According to PET-OMat-S (machine-learned potential), the (110) facet of AuCuHfZn (F-43m, #216) (4.5 Å film) has an E_surf of 1.26 J/m^2.
According to PBEsol, the (100) facet of RuV7 (I4/mmm, #139) (10.5 Å film) has an E_surf of 2.90 J/m^2.
At the SevenNet-0 (machine-learned potential) level, the (001) facet of LaO4Sb (C2/c, #15) (4.1 Å film) shows an E_surf of 0.64 J/m^2.
At the LDA level, the (110) facet of C3GeSi4 (Pmc21, #26) (8.6 Å film) (remark: doubtful: it includes the strain energy of another functional's geometry) shows an E_surf of 1.68 J/m^2.
According to N12, the (001) facet of CdTe (Pmmn, #59) (13.8 Å film) (remark: doubtful: it includes the strain energy of another functional's geometry) has an E_surf of 0.37 J/m^2.
At the r²SCAN level, the (001) facet of Mg2PtSr (Cmcm, #63) (8.1 Å film) shows an E_surf of 0.75 J/m^2.
At the HSE06 level, the (110) facet of Fe4MgRh5 (P4/mmm, #123) (6.3 Å film) (remark: doubtful: it includes the strain energy of another functional's geometry) shows an E_surf of 2.12 J/m^2.
According to HSE06, the (110) surface of CaSc4Ni5 (P4/mmm) (9.0 Å film) (remark: doubtful: it includes the strain energy of another functional's geometry) has an E_surf of 1.20 J/m^2.
According to PET-OMat-S (machine-learned potential), the (100) facet of Fe2Se2Tl (I4/mmm, #139) (3.6 Å film) has an E_surf of 0.46 J/m^2.
According to r²SCAN, the (11-20) facet of Co3Ru (P-6m2, #187) (7.7 Å film) (remark: doubtful: it includes the strain energy of another functional's geometry) has an E_surf of 2.38 J/m^2.
At the HISS level, the (100) facet of Al4As2GaSb3 (I-4m2, #119) (6.3 Å film) (remark: doubtful: it includes the strain energy of another functional's geometry) shows an E_surf of 0.76 J/m^2.
According to MEAM (force field), the (110) facet of Co4Cr (I4/m, #87) (11.6 Å film) has an E_surf of 2.03 J/m^2.
According to HSE06, the (110) surface of Mg4Sc3Ag (P4/mmm) (7.4 Å film) (remark: doubtful: it includes the strain energy of another functional's geometry) has an E_surf of 1.09 J/m^2.
At the r2SCAN+rVV10 level, the (11-20) facet of Mo3NiRu2 (P-6m2, #187) (4.1 Å film) shows an E_surf of 3.01 J/m^2.
At the CHGNet 0.3.0 (machine-learned potential) level, the (001) surface of V8AlGe2 (C2/m) (11.2 Å film) shows an E_surf of 1.93 J/m^2.
According to r2SCAN+SOC, the (010) facet of BrTe2ThTl (P21/m, #11) (8.9 Å film) (remark: doubtful: it includes the strain energy of another functional's geometry) has an E_surf of 0.40 J/m^2.